bare (111)-oriented iridium surface, N atom (in FN; bonded to F, and to Ir of the surface) of reacted NF3 (split into FN (on Ir) and 2 × F (on Ir)), coverage 0.98 × 10¹⁴ cm⁻²
functional: RPBE ΔSCF on r²SCAN+rVV10 geometries
remark: its lab check passed, but had no case like this; other products may be lower
N 1s core-electron binding energy (CEBE) from E_F on a scale anchored to one measured line: 398.18 eV

gaseous di-sec-butylamine (HNsBu2), N atom (bonded to H and 2 C), isolated gas-phase molecule
functional: RPBE ΔSCF on r²SCAN+rVV10 geometries
vacuum-referenced N 1s core-level binding energy calibrated against one experimental peak: 403.92 eV
N 1s binding energy shift relative to N bonded to 3 H in gas-phase NH3: -1.60 eV

a-SiO2 functionalized with OH at 4.1 groups/nm², N atom (bonded to 2 C and Zr; one of 3 alike) of intact adsorbed Zr(NMe2)4, coverage 0.69 × 10¹⁴ cm⁻²
functional: r²SCAN ΔSCF on r²SCAN+rVV10 geometries
remark: its lab check passed, but had no case like this; one small patch, and a learned potential made the glass; the surface is metastable, as it has a lower form; at best metastable, as a reacted form is lower
N 1s binding energy (referenced to the vacuum level of the adsorbate-free surface, calibrated to one measured line): 402.79 eV

bare TiN(100), N atom (in H9NSi3; bonded to 3 Si, and to Ti of the surface) of reacted trisilylamine (rearranged), coverage 0.86 per nm²
functional: PBEsol ΔSCF on r²SCAN+rVV10 geometries
remark: its lab check passed, but had no case like this; other products may be lower
N 1s core-electron binding energy (CEBE) from E_F on a scale anchored to one measured line: 398.24 eV
XPS chemical shift of N 1s from the substrate component: 0.81 eV